Calculated properties

Formula & Space group & Method & Result \\
\hline
Y3Te2S2 & C2/m & DFT (r2SCAN) & root-mean-square Fermi speed ⟨v_F²⟩^(1/2) 5.97 10⁵ m/s; Drude plasma frequency for E ∥ a 2.19 eV; plasma frequency along the b axis 3.69 eV; ω$_p$ (E ∥ c) 2.47 eV \\
tetragonal SrCdBi$_2$ & No. 139 & r2SCAN+rVV10, with independent particles & extinction coefficient k of the film at 193 nm 1.84; optical constant n of the film at a wavelength of 193 nm 0.82; absorber thickness for OD = 3 at λ = 193 nm 62 nm \\
Mg2ZnTe3 & Cmc21 & hybrid DFT (HSE06) & calculated energy gap 3.02 eV \\
orthorhombic neodymium scandate (NdScO$_3$) & No. 62 & PBE0 & electronic contribution to the dielectric constant 4.22; lowest optical phonon frequency ω$_{opt}$(Γ) 91 cm⁻¹; highest optical phonon frequency for q → 0 including the nonanalytic term 675 cm⁻¹ \\